We ran r2SCAN on an O-vacancy–H complex near the interface of Hf₀.₅Zr₀.₅O₂ on SiO₂ on Si(001) (0.1 Angstrom into the amorphous Hf₀.₅Zr₀.₅O₂ layer from interface 2, the first SiO₂–Hf₀.₅Zr₀.₅O₂ interface) (remark: one site in one model; the passivant doesn't stay bonded at the defect; its depth differs with its charge; this method missed its lab check) and found that its O–H separation at charge state +3 is 0.968 angstrom, its harmonic-approximation O-H stretch wavenumber ν̃ at q = +3 is 3714 cm^-1, its anharmonic O–H stretching frequency, charge state +3 is 3538 cm^-1, its O-D stretch frequency in the harmonic approximation, charge state +3 is 2704 cm^-1 and its O-D stretch frequency including anharmonicity, defect charge +3 is 2610 cm^-1.